According to r2SCAN, Na4OBr2 (I4/mmm) has a vibrational Helmholtz free energy at 50 K of 30 meV atom⁻¹, a vibrational Helmholtz free energy at 100 K of 25 meV atom⁻¹, a vibrational Helmholtz free energy at 200 K of 3 meV atom⁻¹, a vibrational Helmholtz free energy at 298 K of -30 meV atom⁻¹, a vibrational Helmholtz free energy at 600 K of -173 meV atom⁻¹ and a vibrational Helmholtz free energy at 1000 K of -422 meV atom⁻¹. According to HSE06 + SOC, CdGaSbTe (R3m, no. 160) has an intrinsic electron or hole concentration at 300 K of 2.8e+14 per cm³, an intrinsic electron or hole concentration at 600 K of 6.2e+16 per cm³ and an intrinsic electron or hole concentration at 900 K of 5.5e+17 per cm³. According to r²SCAN+U and HSE06, Zn2MnSbO6 (P1) has a highest LO frequency of the IR-active modes of 754 cm^-1. According to r2SCAN, ordered YAgSe1.5S0.5 (Cm, no. 8) (at 300 K) has a frequency at 50% cumulative lattice thermal conductivity of 31 cm^-1 and a frequency at 90% cumulative lattice thermal conductivity of 123 cm^-1. According to r2SCAN, LaZnAsO (R-3m) (at 600 K) has a κ_lat of 3.3 W m⁻¹ K⁻¹, a lattice thermal conductivity κ_pure of isotopically pure material of 3.3 W m⁻¹ K⁻¹, a κ_ph with boundary scattering for 100 nm grains of 2.4 W m⁻¹ K⁻¹, a thermal diffusivity α (lattice only) of 1.6 mm²/s, a constant-volume heat capacity of 2.08 MJ/(m³ K) and a heat-capacity-weighted anharmonic linewidth-to-frequency ratio in percent of 4.7. At the r2SCAN level, the Hg 4f photoelectron line of ordered Hg0.125Cd0.875Te (F-43m, no. 216) (reference: mercury, in space group 166) shows a core-level binding energy referenced to the VBM of 99.69 eV, a core-electron binding energy shift (ΔCEBE) of -0.21 eV, a core-level shift excluding final-state screening of -0.75 eV and a final-state contribution to the core-level shift of 0.54 eV. In the lab, Re (P63/mmc) shows a thermal conductivity of 47.9 W/(m K) (hcp, 300 K). According to r2SCAN, hexagonal close-packed Re (at 300 K) (remark: metallic, and in good metals electrons carry most of the heat; the lattice part leaves out scattering by electrons, so may be too high) has a κ_el at 300 K from the Wiedemann–Franz relation of 49 W m⁻¹ K⁻¹, a κ_lat of 55 W m⁻¹ K⁻¹, a lattice thermal conductivity κ_pure of isotopically pure material of 57 W m⁻¹ K⁻¹, a κ_ph with boundary scattering for 100 nm grains of 30 W m⁻¹ K⁻¹, a thermal diffusivity α (lattice only) of 20 mm²/s, a constant-volume heat capacity of 2.71 MJ/(m³ K) and a heat-capacity-weighted anharmonic linewidth-to-frequency ratio in percent of 0.30. According to r2SCAN, RbNaTiO3 (C2/c) (at 300 K) has a frequency at 50% cumulative lattice thermal conductivity of 72 cm^-1 and a frequency at 90% cumulative lattice thermal conductivity of 448 cm^-1.